Simulation summary

breithauptite (nickel antimonide) [P63/mmc] by r2SCAN => compression modulus 124 GPa
wurtzite indium nitride [P63mc], -1.6% biaxial strain in the (0001) plane by PBEsol => Debye characteristic temperature from elastic data 370.1 K [measured: unstrained InN (P63mc): Debye temperature 660 K (calorimetric, fit over narrow temperature range, heat capacity Debye fit)]